Computed values

formula & system & theory & average bond distance between rhodium and ammine nitrogen [Å] & Rh–water bond distance (avg.) [Å] & number of H-bonds donated to outer-shell waters & number of hydrogen bonds accepted from outer-sphere water molecules \\
\hline
aqueous [Rh(NH3)4(H2O)2]³⁺ & octahedral, singlet & B3LYP-D4/C-PCM with 12 explicit outer waters & 2.063 & 2.104 & 11 & 1 \\